DFT results

According to r²SCAN+rVV10, Si₈Te₇S (No. 160) has a bulk modulus of 41 GPa.
According to DFT-r2SCAN, the (311) surface of BaSrMo₂O₆ (No. 225) has a surface energy of 1.5 J/m2.